According to DFT (PBEsol), Sb5 Sc4 Ti1 (I4/mmm) (remark: without LO-TO splitting) has a maximum zone-center phonon frequency (no LO-TO splitting) of 237 cm-1.